Simulation summary

ωB97X-D3(BJ) predicts that gaseous IrCl3(NH2) (name: amidotrichloroiridium) has a maximum Cl-Ir-N angle of 143 °.